BaAu3Si in R3m, no. 160; r2SCAN meta-GGA; hyperbolic bandwidth: 0.00 eV; mean imaginary dielectric constant ε₂ due to interband transitions at wavelengths of 800 to 2500 nm: 18